DFT results

formula; system; functional; remark; reverse barrier referenced to the products adsorbed separately [eV]; apparent activation barrier, referenced to the gas-phase reactant [eV]; transition-state energy relative to that on the clean surface, both referenced to the gas phase [eV]
the reaction NiCl2* → NiCl* + Cl* on Ni/Si-terminated NiSi(111) precovered with 3.5 N(CH3)2 per nm²; 1.16 nm² cell; r2SCAN+rVV10//rev-vdW-DF2; "the same calculation in rev-vdW-DF2 missed its lab check on clean surfaces' barriers; the layer rearranges into a higher form than its reference, and a lower one may exist"; 1.37; -2.65; 1.15